Calculated properties

According to TASK, oxygen vacancy with incorporated fluorine near the interface between amorphous ZrO$_2$ and the amorphous Al$_2$O$_3$ beneath it (in the amorphous Al$_2$O$_3$, 5.2 Å away from interface 1) (remark: one site in one model; one charge is only metastable; the glass itself may hold the carrier; a nearby site is lower; a lower state of another sort isn't counted; involves a charge at which the stack's own anions bond to each other; the same calculation in HSE06 missed its lab check) has a (+3/+1) charge transition level above the a-ZrO$_2$ VBM of -0.49 eV.